Computed values

crystal	space group	system	functional	remark	result
SiO2	P6222	+0.5% uniaxial strain along [1-100]	r²SCAN	doubtful	mh* (harmonic average over directions) 2.416 mₑ
t-O2Zr	-	-	RPBE	doubtful	mh* (harmonic average over directions) 1.560 mₑ
S7TeW4	Cm	-1.6% uniaxial deformation along [100]	GFN1-xTB (tight binding)	-	mh* (harmonic average over directions) 0.704 mₑ; E(ε) − E(0) 2.710 meV per atom; uniaxial stress (tension positive) -3.162 GPa
rock-salt BrRb	-	ε = -3% along [001], all other strain components zero	GGA-PBEsol	doubtful: the result may have an error that comes from the set-up or the analysis	mh* (harmonic average over directions) 1.287 mₑ
GeN8Si5	Pm	(001) plane strained biaxially by +3%, remaining dimensions unchanged	GFN1-xTB (tight binding)	-	mh* (harmonic average over directions) 1.867 mₑ; E(ε) − E(0) 26.09 meV per atom; direction-averaged in-plane stress σip (positive for tension) 11.34 GPa
perovskite SrTaNO2	I4/mcm	+4.5% biaxial strain in the (100) plane	r²SCAN	-	mh* (harmonic average over directions) 0.538 mₑ; E(ε) − E(0) 64.84 meV per atom; direction-averaged in-plane stress σip (positive for tension) 16.49 GPa
C3GeO8	C2	+3% uniaxial deformation along [100]	mBJ	-	mh* (harmonic average over directions) 2.646 mₑ
cubic double perovskite GaO6SbSr2	-	-	WC	-	mh* (harmonic average over directions) 1.046 mₑ